DFT results

Task: estimate the PET-MAD-S 1.6 (machine-learned potential) result for the (110) RhCu8 surface (No. 139) (d_slab = 10.7 Å).
Answer: surface energy 1.77 J/m2